Computed values

compound, space group, case, theory, remark, average volume per atom [Å3/atom]
Cd4 Hf1 Sc3, P4/mmm, -, vdW-DF, -, 22.3
F6 Fr2 Ni1, Fm-3m, (001)-plane biaxial strain: -0.75%, r2SCAN meta-GGA, -, 20.6
pyrite-type PtN2, -, (001)-plane biaxial strain: -0.8%, HSE06 hybrid DFT, -, 9.0
Ba1 Co2 Si1, P63/mmc, (0001)-plane biaxial strain: -1.2%, PET-OMat-S (machine-learned potential), -, 20.1
C1 S2, Pbcn, at 2 GPa, CHGNet 0.3.0+D3(BJ) (machine-learned potential), doubtful: it relaxed to a cell whose proportions differ from the given one's by over 8%, 20.8
Cd3 Se3 Te2 Zn2, Cm, -, Stillinger-Weber (force field), -, 27.9
Pt2 S1 Se5 Zr1, P3m1, -, rev-vdW-DF2, -, 21.8
Nb2WRu4Co, C2/m, -, GGA-PBEsol, -, 14.2